hexagonal Au2InGa2 intermetallic (P63/mmc), +2% [0001] uniaxial strain by r2SCAN -> electronic density of states near the Fermi level (within about 0.2 eV) 0.304 states/eV per atom, energy difference ΔE with respect to the unstrained lattice 2.984 meV/atom, applied uniaxial stress (σ > 0 for tension) 2.428 GPa
orthorhombic zinc metasilicate (Amm2) by SOGGA -> Debye temperature derived from elastic moduli 489.1 K
monoclinic Bi2InO4F (C2/m), (001) biaxial strain, ε = +0.8% by r²SCAN-L -> calculated E_g^dir 2.508 eV
hexagonal Zr6GeSb2 (P-62c) by r²SCAN-L -> electronic density of states near the Fermi level (within about 0.4 eV) 0.597 states/eV per atom
Au2CoSn (P4/mmm) by r2SCAN (remark: doubtful: it relaxed to a cell whose proportions differ from the given one's by over 8%) -> electronic density of states near the Fermi level (within about 0.2 eV) 0.553 states/eV per atom, mean Fermi speed 5.372 10⁵ m/s, spin polarization P close to the Fermi level -54.44 %, maximum local spin moment 2.118 μB
LaLiCdAs2 (P3m1) by PET-OMAD-S (machine-learned potential) -> volume 23.2 A^3/atom
orthorhombic Ti2TaAl3 intermetallic (Cmmm) by PET-OMat-S (machine-learned potential) (remark: without LO-TO splitting) -> highest-frequency Γ mode without LO–TO splitting 303 1/cm
cubic copper titanium tungsten selenide Cu6TiWSe8 (F-43m) by BEEF-vdW -> calculated E_g^dir 0.895 eV
Sc5MnPd4 (P4/mmm) by SevenNet-l3i5 (machine-learned potential) -> lowest ω_opt(Γ) (< 0 if imaginary) 38.48 1/cm
Mg2HgCdTe4 (P3m1), on the lattice of Mg2HgZnTe4 by r2SCAN -> strong optical absorption onset E_onset at 10 μm⁻¹ 2.663 eV, 589 nm reflectivity 23.39 %, refractive index at 589 nm 2.856, imaginary refractive index (589 nm) 0.211, refractive index at 193 nm 1.705, imaginary refractive index (193 nm) 2.322
monoclinic Mn2Pd8Ga intermetallic (C2/m) by PET-OMat-S (machine-learned potential) (remark: not the ground state) -> formation enthalpy -0.32 eV per atom
Fe4Co2SiGe (P-4m2), +2.25% shear strain between [001] and [100] by r2SCAN -> electronic density of states near the Fermi level (within about 0.2 eV) 0.604 states/eV per atom, spin polarization P close to the Fermi level -28.24 %, maximum local spin moment 2.826 μB, energy difference ΔE with respect to the unstrained lattice 2.621 meV/atom, shear component of the stress tensor 3.370 GPa